Computed values

Ba3ZnP2Te in P4/mmm
functional: MACE-MPA-0 (machine-learned potential)
K0: 34 GPa

Ga2Al3P3As2 in Cm
functional: SevenNet-0 (machine-learned potential)
K0: 79 GPa

ordered PtTiGe0.5Si1.5 in Pm
functional: PET-OMat-S (machine-learned potential)
K0: 129 GPa

lead(II) selenate in C2/c
functional: SevenNet-l3i5 (machine-learned potential)
K0: 26 GPa

tin(II) sulfide in Fm-3m, in the unit cell of PbS
functional: PET-MAD-S 1.6 (machine-learned potential)
K0: 40 GPa
experimental value: unstrained SnS (alpha): bulk modulus = 36.6 GPa

wurtzite AlN in P63mc
functional: PET-MAD-S 1.6 (machine-learned potential)
K0: 193 GPa
experimental value: bulk modulus = 201 GPa

boron nitride in P-6m2
functional: LDA
K0: 146 GPa
experimental value: BN (cubic, F-43m): bulk modulus = 369 GPa

TaNbCo4 in P-6m2
functional: SevenNet-0 (machine-learned potential)
K0: 217 GPa

AgAlCl2Br2 in Cm
functional: PET-OMAD-S+D3(BJ) (machine-learned potential)
K0: 26 GPa

Nb4AlN5 in C2/m
functional: PET-OMat-S (machine-learned potential)
K0: 256 GPa

CdCo3O4 in P3m1
functional: PET-OMat-S (machine-learned potential)
K0: 113 GPa

GaAl4P5 in R3m
functional: PET-OMat-S+D3(BJ) (machine-learned potential)
K0: 87 GPa

SnSi3 in R-3m, on the lattice of GeSi3
functional: LDA
K0: 124 GPa

Cu3In in Pm-3m
functional: PBEsol
K0: 132 GPa

ScAl2GaO6 in R3
functional: MACE-MPA-0 (machine-learned potential)
K0: 198 GPa

MgCd3 in Pm-3m
functional: PBEsol
K0: 57 GPa
experimental value: MgCd3 (P63/mmc): bulk modulus = 40.1 GPa (Voigt average from measured stiffnesses)